r2SCAN+rVV10 predicts that Sc₂Ag₂CrW₃O₁₆ in P4̄m2, tetragonal (remark: doubtful: it includes the strain energy of another functional's geometry) has a ΔE_mix vs. I4̄m2 ScAgCr₂O₈ and I4̄m2 ScAgW₂O₈ of -19.20 meV/atom. MS0 gives ScAgCrWO₈ in I4̄m2, tetragonal (remark: doubtful: it includes the strain energy of another functional's geometry) a ΔE_mix vs. I4̄m2 ScAgCr₂O₈ and I4̄m2 ScAgW₂O₈ of 41.08 meV/atom.